HSE06 gives ZnMgAsO₄F in C2/c a theoretical density of 4.512 g/cc, a mean nearest-neighbor separation of 1.818 angstrom, an a-axis lattice constant of 6.237 angstrom, a b-axis length of 8.585 angstrom, a c-axis length of 7.385 angstrom and a lattice parameter β (conventional cell) of 112.8 °. HSE06+D3(BJ) predicts that HfVS₄ in C2/m (at the lattice parameters of HfSnS₄) has a max. atomic spin moment ms of 1.146 μB. M06-SX gives MgZrPdZn in F4̄3m a theoretical energy gap of 0.00 eV. HSE06 predicts that HfO₂ in Pbcn (-1.5% uniaxial strain parallel to [001]) has a theoretical energy gap of 6.44 eV. In experiments on unstrained HfO2 (amorphous), the band gap is 5.7 eV (electron energy loss spectroscopy).